Mg4Cd4S4Te3Se (Imm2) / r²SCAN+rVV10 (remark: doubtful: it includes the strain energy of another functional's geometry) / ΔH_mix relative to MgCdSSe (Pmm2) and MgCdSTe (Pmm2): 5.935 meV/atom